First-principles data

compound & symmetry & system & functional & mean atomic volume [Å^3/atom] \\
\hline
ordered ZnS$_{0.75}$Se$_{0.25}$ & P3m1, #156 & uniaxial strain ∥ [0001]: +1% & DFT (LDA) & 19.4 \\